LiP$_{3}$O$_{8}$ (space group C2/m, no. 12), at the lattice parameters of LiAs$_{3}$O$_{8}$ by DFT-HSE06 => computed band gap 4.3 eV